Calculated properties

ordered Mg₀.₅Zn₀.₅SiN₂ [Pc, No. 7] was studied in PBE, where its volume per atom equals 10.7 Å^3/atom.
Within PBEsol, the (110) surface of zinc-blende Si₀.₅Ge₀.₅ [F4̄3m, No. 216] (7.8 Å slab, dangling bonds saturated with H) is found to have an EA of 3.40 eV.
A thin (110)-oriented layer of InSb (indium(III) antimonide) (thickness ≈ 9 Å, As substituted for the outermost Sb) was studied in PBEsol, where its EA equals 4.10 eV.
A substitutional hafnium impurity at the yttrium site in CaCu5-type Ni₅Y (1/6 substitution) was studied in PBEsol, where its lattice constant a equals 4.781 Å, its unit cell dimension c equals 3.900 Å, its average nearest-neighbor distance at the 18-coordinate dopant site equals 2.935 Å and its change in average atomic volume equals -1.042 %.
The neutral palladium vacancy in MnP-type palladium monosilicide (silicon-rich, 32 atoms/cell) was studied in PET-OMat-S (machine-learned potential), where its E_form equals 0.98 eV.
Within PBE, a substitutional bismuth impurity at the tellurium site (site 3 of 8) in Mo₃Te₈Ti [Pm, No. 6] (with 12.5% bismuth) is found to have an electronic density of states near the Fermi level (within about 0.4 eV) of 0.563 states/eV per atom.
Within optB88-vdW, AlSb (aluminium antimonide) [R3̄m, No. 166] is found to have an electronic density of states near the Fermi level (within about 0.2 eV) of 0.462 states/eV per atom and a mean Fermi velocity ⟨vF⟩ of 10.32 10⁵ m/s.
A neutral tellurium-on-bismuth antisite in a sheet of BiSbTe₃ (cell size N_atoms = 20) was studied in PBE+D3(BJ) (remark: doubtful), where its net magnetic moment of the simulation cell (spin only) equals 0.023 μB and its maximum local spin moment equals 0.008 μB.
Within PBEsol, TiMnSi2 [Pmn21] is found to have an electronic density of states near the Fermi level (within about 0.2 eV) of 0.549 states/eV per atom, a spin polarization P close to the Fermi level of 46.22 % and a maximum local spin moment of 0.975 μB.
ordered In₀.₅Ga₀.₅P₀.₅Sb₀.₅ [Pmc2₁, No. 26] was studied in PBEsol, where its volume per atom equals 26.7 Å^3/atom.
Ga2Al4P2SbAs3 [P1] was studied in PBEsol, where its mh* (harmonic average over directions) equals 0.217 mₑ and its ΔE_mix vs. Cm GaAl₂PAs₂ and Cm GaAl₂PSb₂ equals 7.023 meV per atom.
Within r2SCAN, the neutral vacancy (site 1 of 2) in 4H-germanium [P6₃/mmc, No. 194] (cell size N_atoms = 32) is found to have a calculated HOMO-LUMO energy gap ΔEHL of 0.000 eV.
Within PBE, the neutral silicon vacancy (site 1 of 2) in ordered Hf₀.₅Zr₀.₅SiO₄ [I4̄m2, No. 119] (36 atoms per supercell, pure elements as reference) is found to have an E_form of 14.73 eV.
Within r2SCAN, a substitutional phosphorus impurity at the sulfur site in a sheet of CNb₂S₂ (with 12.5% phosphorus) is found to have a geometric thickness (center to center of the outermost atoms) of 5.703 Å, an average nearest-neighbor distance at the 3-coordinate dopant site of 2.531 Å and a per-atom area change ΔA/A0 of -0.430 %.
Within LDA, a two-dimensional (2D) nanosheet of MoSeTe [P3̄m1, No. 164] (1-layer) is found to have a calculated electronic band gap of 1.37 eV.
Within HSE06, a neutral Sb vacancy (site 6 of 6) in Sb6SeTe8 [P1] (30-atom cell) (remark: doubtful) is found to have a net magnetic moment of the simulation cell (spin only) of 0.007 μB and a maximum local spin moment of 0.004 μB.